Calculated properties

Within r2SCAN meta-GGA, an In atom (bonded to 5 O; 2.18 Å from the defect) at an O vacancy (charge +2; the missing O was bonded to 2 In and 2 Zn; nearest metals In at 2.2 Å, In at 2.4 Å, Zn at 2.7 Å, Zn at 2.9 Å and Zn at 3.1 Å) in a-InGaZnO4 model prepared by cooling at 270 K/ps (remark: not checked against measurements; a learned potential made the glass; without the cell's charged background, about 0.2 eV higher per unit of positive charge; with the core hole its sign may differ) is found to have an initial-state In 1s core-level shift (CLS) from the mean In binding energy in the defect-free film of 0.34 eV and a ΔE_B(In 1s, initial state) with respect to the same site in the defect-free cell of 0.32 eV.

Within rev-vdW-DF2//r²SCAN+rVV10, the etch step (*O)3Si(NH2) + HF(g) + NH3(g) → (*O)2SiF(NH2) + *OH + NH3(g) (HF breaking the Si-O back bond, with NH3 as the proton's relay) on α-cristobalite SiO2(101) with 4.9 NH2 per nm² (1.63 nm² supercell) (remark: not checked against measurements; the surface is metastable, as it has a lower form) is found to have a ΔE_ads of the co-adsorbed reactant pair (negative if favorable) of -1.24 eV, an overall reaction energy (isolated reactants to isolated products) of 0.15 eV, a rxn energy (sep. reactants → sep. products, best site found) of -0.47 eV and a reaction energy ΔE_r (free reactants to adsorbed products, desorption excluded) of -0.23 eV.